{"formula": "amorphous InGaZnO4", "case": "O atom (bonded to 2 In and 2 Zn at 1.96 to 2.30 Å), defect-free, quenched sample 4", "xc": "HSE06 on r2SCAN geometries", "remark": "such values missed their lab check; a learned potential made the glass", "C_Q(¹⁷O) [MHz]": -3.40}